Computed values

Calculations on Tl2ZnNiF6 (P4/mmm) with r²SCAN+U yield a principal EFG component Vzz at the Tl site of 0.30 ×10²¹ V/m², a (Vxx − Vyy)/Vzz at the Tl site of 0.68, a principal EFG component Vzz at the Zn site of -0.44 ×10²¹ V/m², a (Vxx − Vyy)/Vzz at the Zn site of 0.00, an abs(CQ) for Zn of 1.30 MHz and a position of the highest-frequency peak in the zinc NQR spectrum of 0.389 MHz.